{"formula": "AlBr2I adsorbed on Al-terminated Al3Ti(110)", "xc": "detailed balance with unit sticking on optB88-vdW//rev-vdW-DF2", "remark": "the same calculation in rev-vdW-DF2 missed its lab check on binding energies", "log₁₀ of the desorption rate coefficient in s⁻¹ at 200 °C": -5.9, "log₁₀ of the desorption rate coefficient in s⁻¹ at 300 °C": -1.9, "log₁₀ of the desorption rate coefficient in s⁻¹ at 400 °C": 0.9}
{"formula": "amorphous SiO2 with 4.1 OH per nm²", "case": "FC6H4NH2 adsorbed, 1.45 nm² cell, gas at 10 Pa", "xc": "transition-state theory on optB88-vdW//r²SCAN+rVV10", "remark": "not checked against measurements; one patch of a glass that a learned potential made; the slab has a lower form", "log10 θ_eq of the intact molecule at 250 °C, neglecting reactions": -2.0}
{"formula": "amorphous InGaZnO4", "case": "Ga atom (bonded to 4 O at 1.82 to 1.88 Å), defect-free, melt-quenched sample 4", "xc": "HSE06 on r²SCAN geometries", "remark": "such values missed their lab check; a learned potential made the glass", "⁷¹Ga C_Q [MHz]": 16.8}
{"formula": "bare W(110)", "case": "surface W atom (bonded to 10 W, and to I of the adsorbate; level with the adsorbate-free surface's top heavy atom; one of 4 alike) beside reacted SiH2I2 (split into SiH2 (on W) and 2 × I (on W)), coverage 0.88 per nm²", "xc": "r²SCAN+rVV10", "remark": "other products may be lower", "shortest W-W bond distance [Å]": 2.67, "d_max(W–W) [Å]": 3.15, "distance from surface W to the bonded I atom of the adsorbate [Å]": 2.80}